DFT results

## Zr diffusion along the Σ7 (21-30)[0001] symmetric tilt grain boundary in hcp Ru
RPBE results
remark: the same calculation in r2SCAN missed its lab check; may depend on the cell's width
Zr interstitial(cy) migration barrier along [0001]: 3.78 eV